Computed values

1. intermetallic MoCu3 [#47]: DFT-PBEsol DOS near E_F (about ±0.2 eV) 0.631 states/eV per atom, average band velocity magnitude at E_F 3.727 10⁵ m/s, total energy with respect to the Pmmn structure -108.0 meV per atom
2. intermetallic USn [#123]: DFT-PBEsol DOS near E_F (about ±0.2 eV) 2.089 states/eV per atom, average band velocity magnitude at E_F 1.778 10⁵ m/s, electron spin polarization in an energy window around E_F 51.19 %, maximum spin magnetic moment on a single atom 1.866 Bohr magnetons